Task: estimate the PBE0-D3(BJ)//ωB97X-D3(BJ) result for the gas-phase dissociative ionization e⁻ + Si(O)MeF → Si(O)Me⁺ + F + 2 e⁻ (remark: not checked against measurements).
Answer: thermochemical threshold Eth(0 K) 14.46 eV

Task: estimate the PBEsol ΔSCF on HSE06 geometries result for an N atom (bonded to 3 Si at 1.72 to 1.93 Å; 1.9 Å from the defect's centre; 1.3 Å into the amorphous Si3N4 from the interface) at a Si dangling bond (backed by three N) (charge -1; 2.3 Å into the amorphous Si3N4 from the interface) in a stack of SiO2-on-Si3N4 structure (model no. 2) (remark: atoms' shifts narrowly missed their lab check; one small model of the interface).
Answer: N 1s chemical shift relative to the same atom in the absence of the defect -1.39 eV, N 1s binding-energy shift excluding final-state screening, vs. the same atom with no defect -1.21 eV and final-state relaxation contribution to the N 1s BE shift vs. the same atom with no defect -0.18 eV

Q: What does DFT (r2SCAN) give for an O atom (bonded to 2 In, 1 Ga and 1 Zn; 3.32 Å from the defect) at interstitial H (charge -1; as H on metal; nearest metals In at 1.8 Å, Ga at 2.1 Å, Ga at 2.6 Å, Ga at 2.8 Å and Ga at 2.8 Å) in amorphous InGaZnO4 (cooled at 3 K/ps) (remark: not checked against measurements; a learned potential made the glass; usually not the lowest form at this charge; includes a lasting rearrangement of the glass; without the cell's charged background, about 0.2 eV higher per unit of positive charge; with the core hole its sign may differ)?
A: The O 1s binding energy shift in the initial-state approximation, relative to the O mean in the pristine film is 0.67 eV and the initial-state oxygen 1s core-electron binding energy minus that of the same atom without the defect is -0.01 eV.

Task: estimate the r2SCAN+rVV10 result for B-doped wurtzite Al0.75Sc0.25N with B on 8.33% of cation sites ((0001) film, equibiaxial strain 0%, one SQS realization, cell contents Al32Sc12B4N48) (remark: this method missed its lab check).
Answer: kt² 16.1 %

Task: estimate the hybrid DFT (HSE06) result for a fluorine interstitial next to a gallium vacancy (F_i–V_Ga) in wurtzite gallium nitride (charge -1, spin 1/2, about C1 symmetry, nucleus: Ga with 4 N at 1.93 to 1.95 Å, 1.93 Å from the atom with the most spin) (remark: the isotropic part lacks core polarization).
Answer: ⁶⁹Ga isotropic hyperfine coupling -96.3 MHz and axial hyperfine coupling constant b of ⁶⁹Ga (with A∥ = a + 2b) 3.31 MHz

Task: estimate the DFT (r2SCAN) result for shear displacement of 1/2[1-10] across the (111) slip plane in cubic GaSb (gallium antimonide) (#216) (shuffle plane, 3% tension along the slip-plane normal, work done against that constant stress included).
Answer: magnitude of the slip vector 4.336 Å

Task: estimate the DFT (r2SCAN) result for cubic TaN (tantalum nitride) (#225) (under [100] uniaxial tensile stress) (remark: in r2SCAN the structure is unstable, or nearly so, even before it's strained).
Answer: Cauchy stress at 1% tensile strain 6.70 GPa, Cauchy stress at 2.5% tensile strain 14.9 GPa, Cauchy stress at 5% tensile strain 23.2 GPa, Cauchy stress at 7.5% tensile strain 26.0 GPa, Cauchy stress at 10% tensile strain 27.6 GPa and Cauchy stress at 11.6% tensile strain 28.1 GPa

Task: estimate the HSE06 on r2SCAN+rVV10 geometries result for layered hexagonal phase of AlN containing magnesium at 25% and tantalum at 12.5% of the cation sites, constrained to stay flat (epitaxially strained to the (0001) plane of the wurtzite phase at +3% biaxial strain, single Al30Mg12Ta6N48 SQS) (remark: this method missed its lab check).
Answer: theoretical E_gap (counting any defect levels) 1.72 eV

Task: estimate the rev-vdW-DF2 result for substitutional In on one Si site 3.1 Å below the Si-terminated C54-TiSi2(111) surface (c > b > a cell setting) (remark: this method missed its lab check on pure metals; the clean surface is partly reconstructed).
Answer: In-on-Si defect formation energy E_f (chemical potentials: gas-phase InH3 − 3/2 H2 for In, elemental solid for Si) -0.59 eV and segregation energy ΔE_seg referenced to a like site 4.4 Å beneath the surface (negative values favour this site) -0.13 eV

Task: estimate the r2SCAN+rVV10 result for Ru on B's site in h-BN (P63/mmc) (remark: the spin is unsure).
Answer: on-site magnetic moment of Ru in the 0 charge state, integrated over the PAW sphere 0.73 μ_B and on-site magnetic moment of Ru in the -2 charge state, integrated over the PAW sphere 0.48 μ_B

Task: estimate the DFT (r2SCAN) result for a Si dangling bond (two O neighbors and one Si neighbor) near the interface between SiO2 and Si0.75Ge0.25(110) pseudomorphically strained to Si (1.4 Å into the amorphous SiO2 from interface 1, total charge 0, reaction: Si-H + H2O → Si-OH + H2) (remark: one path at one site in one model; the products have a lower arrangement; only H's modes are counted; not checked against measurements).
Answer: ZPE correction to Ea,fwd with ordinary hydrogen (protium) -0.167 eV, ZPE correction to Ea,fwd with D in place of H -0.118 eV, ZPVE correction to the reverse reaction barrier with H -0.013 eV, ZPE correction to the reverse activation energy (D) -0.009 eV, reaction ZPE change, products minus reactants, with ¹H -0.154 eV and zero-point energy correction to the reaction energy, with deuterium -0.109 eV

Q: What does optB88-vdW//r2SCAN+rVV10 give for the reaction [C2H3O2]* + AlMe2(OiPr) → Me* + [C2H3O2]AlMe(OiPr)* (AlMe2(OiPr) = isopropoxodimethylaluminium) at a full inhibitor layer of acetic acid (bound by AcOH → C2H3O2* + ½ H2; 7.6 per nm²), less one molecule per cell, on clean Ru(0001) (1.57 nm² periodic slab model) (remark: not checked against measurements)?
A: The ETS − E(separated reactants) is -0.53 eV, the surface reaction barrier starting from the adsorbed state is 0.41 eV and the adsorbed-product state energy with respect to the isolated reactants is -1.81 eV.

Q: What does r2SCAN+rVV10 give for wurtzite Al0.75Sc0.25N with Ti on 12.5% of the cation sites and compensating vacancies on 4.17% of the cation sites (stress-free, one quasi-random Al28Sc12Ti6N48 cell, lowest unconstrained path found for polarization reversal in 48 formula units) (remark: the saddle is unconfirmed)?
A: The V‡ per cation site is 21.68 Å^3, the c/a at the transition state is 1.261 and the theoretical E_gap (at the transition state) is 1.58 eV.

Task: estimate the ωB97M-V/SMD//B3LYP-D4 result for the Si–Si bond-breaking reaction of H2F3⁻ with SiH3-SiH3, a cluster model for silicon, in water (1 M etchant, 3 more waters treated explicitly, associative channel) (remark: this method missed its lab check).
Answer: electronic energy change on forming the reactant complex from the isolated reactants -15.1 kJ mol⁻¹, E_elec rel. to isolated reactants (TS1, Si-F formation, 2 × H transfer) 32.9 kJ mol⁻¹, electronic energy of the adduct intermediate relative to the separated reactants 8.0 kJ mol⁻¹, electronic energy of the second transition state relative to the separated reactants (Si-Si breaks and 2 H transfers) 46.0 kJ/mol and electronic energy ΔE of the product complex referenced to the free reactants -128.5 kJ mol⁻¹

Q: What does PBEsol + Boltzmann transport with a constant relaxation time give for hexagonal LaPd2In (#194) (r2SCAN-relaxed structure) (remark: the same calculation in r2SCAN missed its lab check on Hall coefficients for a constant mean free path)?
A: The low-field Hall coefficient R0 for H ∥ a at T = 295 K is -1.32 ×10⁻¹⁰ m³/C, the low-field ordinary RH (295 K, H ∥ c) is -1.25 ×10⁻¹⁰ m³/C and the directionally averaged low-field Hall coefficient R0 at T = 295 K is -1.29 ×10⁻¹⁰ m³/C.

Task: estimate the r2SCAN+rVV10 result for a freestanding Hf0.5Zr0.5O2 membrane with (001) faces and 6 cation layers, derived from the polar oIII polymorph (Pca2_1) (P ∥ c, alternating Hf/Zr planes, 1 × (OH⁻ on the P+ face, H⁺ on the P− face) adsorbed per 26 Å²) (remark: not checked against measurements).
Answer: mean cation–O bond length for 2-coordinate O on the positively polarized surface 2.00 Å, average Bader charge on O atoms bonded to 2 cations at the positively polarized surface -1.29 e, mean cation–O bond length for 4-coordinate O on the positively polarized surface 2.21 Å, average Bader charge on O atoms bonded to 4 cations at the positively polarized surface -1.36 e, mean metal–OH distance for OH bonded to 2 metal atoms at the positive polar face 2.24 Å and mean Bader charge of μ_2-OH on the face at the positive end of the polarization -0.71 e